DFT results

compound, symmetry, system, theory, remark, result
monoclinic Sn4SbSe7, Cm, (0 0 1)-oriented surface, RPBE, -, γ_surf 0.01 J m⁻²
antiperovskite Sc3InN, Pm-3m, "partner: Ag(001), face: (1 0 0)", DFT (r2SCAN), -, work of adhesion at the interface with Ag(001) calculated with the r2SCAN functional 1.64 J m⁻²
Gd2In, P63/mmc, -, DFT (r2SCAN), the magnetic order is undecided, magnetic moment 5.11 μ_B/atom
monoclinic scandium molybdenum nitride Sc3MoN4, C2/m, (1 0 1)-oriented surface, DFT (r2SCAN), -, WF 2.64 eV
LaRhBi2, P4/nmm, (101) surface, r2SCAN+rVV10, -, WF 4.10 eV
monoclinic PbGeS2, P21/c, -, r2SCAN+rVV10, -, crystallographic density D_x 6.02 g/cc; energy relative to the most stable decomposition products 51 meV/atom; cohesive energy 3.79 eV atom⁻¹
orthorhombic titanium molybdenum germanide Ti2MoGe6, C222, -, DFT (r2SCAN), -, calculated band gap E_g 0.00 eV
monoclinic Ti8ON3, C2/m, interstitial Zn (Zn_i), DFT (r2SCAN), -, insertion voltage for a single Zn atom -1.25 V; volume change on inserting one Zn atom 15.4 Å^3; change in total cell magnetisation on addition of one zinc atom 0.00 Bohr magnetons
orthorhombic lanthanum nickel oxide La12Ni6O25, C222, -, DFT (r2SCAN), -, crystallographic density D_x 7.05 g/cc; energy relative to the most stable decomposition products 23 meV/atom; cohesive energy 6.32 eV atom⁻¹; N(E_F) 0.06 per eV per atom
monoclinic Ba2Sr5Ca5 intermetallic, C2/m, -, DFT (r2SCAN), -, atomic volume 52.3 A^3/atom
monoclinic chromium titanium sulfide CrTi4S8, C2/m, -, DFT (r2SCAN), -, atomic volume 18.1 A^3/atom
PdAg2Au2, C2/m, -, DFT (r2SCAN), -, crystallographic density D_x 14.14 g/cc; energy relative to the most stable decomposition products 2 meV/atom; cohesive energy 3.45 eV atom⁻¹; N(E_F) 0.27 per eV per atom
orthorhombic lanthanum aluminum oxide La3AlO6, Cmc21, "ion: O, by: vacancy, directions: 1", "r2SCAN (on a learned potential's structures, which DFT didn't relax again where its forces were small, with any size correction from that potential's own relaxations)", -, E_m(V_O) along the lowest-barrier path 0.65 eV
trigonal HfTe2 (hafnium ditelluride), P-3m1, -, vdW-DF-cx, -, crystallographic density D_x 8.29 g/cc; energy relative to the most stable decomposition products -81 meV/atom; N(E_F) 0.30 per eV per atom
triclinic Ga3RhN20O56, P1, (1 1 0)-oriented surface, r2SCAN+rVV10, perhaps lowered by a distortion, γ_surf 0.23 J m⁻²
hexagonal Zr27SbTe26, P-6m2, NSP calculation, DFT (r2SCAN), -, crystallographic density D_x 7.48 g/cc; cohesive energy 5.02 eV atom⁻¹; N(E_F) 0.132 per eV per atom
orthorhombic copper nickel cobalt sulfide CuNiCoS4, Imma, -, r2SCAN+rVV10, -, atomic volume 15.0 A^3/atom
orthorhombic NaTaO3 (sodium tantalum oxide), Pnma, -, DFT (r2SCAN), -, bulk modulus K 87 GPa
orthorhombic WAl6 intermetallic, Cmcm, -, r2SCAN+rVV10, -, atomic volume 16.6 A^3/atom
hexagonal samarium manganese phosphide Sm2Mn12P7, P-6, -, DFT (r2SCAN), -, ΔE_f -0.75 eV atom⁻¹
orthorhombic silver bismuth oxide Ag2BiO3, Pnn2, (1 0 2)-oriented surface, r2SCAN+rVV10, may be polar, γ_surf 0.82 J m⁻²
monoclinic calcium platinum germanide Ca2Pt2Ge, C2/c, (1 1 1)-oriented surface, DFT (r2SCAN), -, WF 2.61 eV
trigonal MnBaTeO6, P312, -, r2SCAN+U+rVV10, -, magnetic moment 0.00 μ_B/atom
tetragonal magnesium zinc tin arsenide MgZnSn2As4, I-4, Nb-for-Sn substitution (Nb_Sn), "the study of a defect (r2SCAN+rVV10, against HSE06's band edges)", -, "ΔE_f of the defect at midgap under optimal growth conditions for its formation 2.22 eV; E_form (lowest-energy defect site, midgap E_F, growth conditions favouring the defect) 2.22 eV"